Simulation summary

- AlN (01-12) surface in P6_3mc, wurtzite structure, 18.3 Å slab, with a stepped cut in a cell of 6.21 × 7.96 Å at 67°: r2SCAN meta-GGA (remark: may depend on the slab's thickness; may be a surface state) lowest of the 2 distinct vacuum-referenced ionization energies 3.04 eV, IP (maximum of 2 distinct values) 4.96 eV
- ZrO2 (100) surface in P4_2/nmc, tetragonal structure, 18.0 Å slab, relaxed in the 1×1 cell, cut between atomic planes 1.80 Å apart, with Zr and O outermost on both sides: r2SCAN meta-GGA (remark: may depend on the slab's thickness; may be a surface state) ionization energy from the highest occupied level 5.85 eV